Computed values

Calculations on V_{S}^0 (site 5 of 6) in CdZn5S6 (P3m1) (36 atoms/cell) with HSE06@PBE yield a calculated largest spacing between adjacent energy levels near the Fermi level of 2.640 eV and a calculated electronic gap between occupied and empty levels of 2.640 eV.
Calculations on Mg3Zn4O7 (R3m) with PW91 yield a calculated largest spacing between adjacent energy levels near the Fermi level of 1.468 eV and a calculated electronic gap between occupied and empty levels of 1.468 eV.
With HSEsol, we obtain for Sb_{Mg} in ordered Mg0.5Cd0.5Te (P3m1) (site fraction 1/9) a calculated largest spacing between adjacent energy levels near the Fermi level of 1.528 eV, a calculated electronic gap between occupied and empty levels of 0.000 eV and a largest on-site spin moment of 0.036 Bohr magnetons.
Calculations on Li4Zn4As3P (P-43m) with PBEsol yield a calculated largest spacing between adjacent energy levels near the Fermi level of 0.668 eV and a calculated electronic gap between occupied and empty levels of 0.668 eV.